| Crystal | Functional | Distance between the Sc and C atoms of the reacting bond in the first reactant [Å] | Sc-C Mayer BO (reacting bond, reactant 1) | First reactant's Hirshfeld charge on scandium [e] | R_Al–C (reacting bond in reactant 2) [Å] | Al-C Mayer BO (reacting bond, reactant 2) | q_Hirshfeld(Al) in reactant 2 [e] |
|---|---|---|---|---|---|---|---|
| gas-phase ligand exchange Sc(MeCp)3 + Al(CH3)3 → Sc(MeCp)2(CH3) + Al(MeCp)(CH3)2 | ωB97X-D3(BJ) | 2.50 | 1.63 | 0.42 | 1.96 | 1.05 | 0.59 |